CsAlTe2 in I4/mcm, No. 140
functional: PBEsol
remark: without LO-TO splitting
top zone-centre optical mode: 336 cm-1

Sc3GeSe2 in Immm, No. 71, uniaxially strained by -3% along [100]
functional: r2SCAN
lattice parameter along the a axis: 3.761 Å
unit-cell edge length b: 5.478 Å
c-axis length: 11.85 Å
crystallographic density Dx: 4.972 g/cm³
mean nearest-neighbour distance: 2.697 Å
shortest center-to-vertex distance in the Se coordination polyhedron: 2.742 Å

V4ZnSnC2 in P-6m2
functional: r2SCAN
remark: without LO-TO splitting
top zone-centre optical mode: 684 cm-1

antifluorite Na2Te
functional: PBEsol
directionally averaged lattice thermal conductivity κL at 300 K: 3.404 W/m·K
average κL at 300 K (isotopically pure): 3.435 W/m·K